Crystal	Space group	System	Functional	Remark	Result
Cu2SnSeS2	Cmc21	-	r2SCAN meta-GGA	-	mean atomic volume 21.0 Å³/atom
ilmenite-type cadmium metastannate	-	-	HSE06 hybrid DFT	-	formation energy per atom -1.46 eV per atom
HfZrIr	Pnma	(001) surface	r2SCAN meta-GGA	-	F adsorption energy (r2SCAN) -2.983 eV
TiGe	No. 62	-	r2SCAN+rVV10	-	modulus of elasticity in shear 80 GPa; Young modulus 202 GPa
Ca2Pd2Pt2P3	I-4m2	(110) surface	r2SCAN meta-GGA	-	specific surface energy 1.16 J/m^2
YWN2	Pnma	-	r2SCAN meta-GGA	-	bulk elastic modulus 242 GPa
Sc2Ti2N3	No. 12	beryllium at an interstitial site	r2SCAN meta-GGA	-	Be binding energy (one added atom) -2.14 eV; relaxation volume of one Be interstitial 6.3 Å3; change in total magnetization of the cell upon insertion of one Be atom 0.00 μB
cubic AgIn5S8	-	-	r2SCAN meta-GGA	-	r2SCAN electronic dielectric constant 7.07
Hf6CN2	No. 12	-	r2SCAN meta-GGA	-	formation energy per atom -1.11 eV per atom
Sc2CoGeSi	C2/m	-	r2SCAN meta-GGA	the magnetic order is undecided	largest atomic magnetic moment 0.74 μB; volume magnetization μ0M 0.00 T; absolute DOS spin polarization at EF 0.00 %; min(E_non-FM) − EFM -1 meV per magnetic atom
AlCrO3	No. 148	-	r2SCAN meta-GGA	-	modulus of elasticity in shear 140 GPa; Young modulus 353 GPa
MgIr2O6	No. 136	-	r2SCAN meta-GGA	-	modulus of elasticity in shear 99 GPa; Young modulus 259 GPa
NaInS2	No. 166	-	an optimally tuned hybrid (PBE-based, with a spin-orbit correction)	-	calculated direct–fundamental bandgap difference (optimally tuned hybrid functional) 0.23 eV
MgZnTeSe	No. 160	start: r²SCAN	G0W0 from r2SCAN	-	minimum direct band gap Eg (G0W0 on r2SCAN) 3.08 eV; difference between the direct and fundamental band gaps (G0W0 from r2SCAN) 0.00 eV
ZrSn2O6	No. 136	-	r2SCAN meta-GGA	-	D_calc 6.33 g/cm^3; E_compound − E_competing phases 47 meV atom⁻¹; cohesive energy (E_coh) 5.70 eV per atom
LaPd5P2	Immm	(103) surface	r2SCAN meta-GGA	-	specific surface energy 1.08 J/m^2
ordered Mg0.2Cd0.8S	No. 156	-	r2SCAN meta-GGA	-	mean atomic volume 24.9 Å³/atom
GeSiS4	I-4	-	G0W0 from r2SCAN (with r2SCAN's spin-orbit coupling added)	-	calculated G0W0+SOC direct band gap 4.37 eV; smallest vertical gap minus band gap by single-shot GW including spin-orbit effects 0.30 eV
(301)-oriented Ru4ZnP2 surface	No. 62	-	RPBE	-	specific surface energy 1.50 J/m^2
cubic N2O4	Im-3	interstitial H	the study of a defect in DD-RSH-CAM (with r2SCAN+rVV10's lattice and size correction)	-	DD-RSH-CAM formation energy of H_i⁺ at the VBM referenced to H2 gas -2.88 eV
Na5BrCl4	R-3m	-	r2SCAN meta-GGA	-	formation energy per atom -2.04 eV per atom
CdZr(AsO4)2	No. 119	-	r2SCAN meta-GGA	-	formation energy per atom -1.98 eV per atom
(0001)-oriented α-molybdenum ditelluride surface	-	-	r2SCAN+rVV10	-	specific surface energy 0.19 J/m^2
Zn3Al24O40	No. 8	-	r2SCAN meta-GGA	-	modulus of elasticity in shear 102 GPa; Young modulus 263 GPa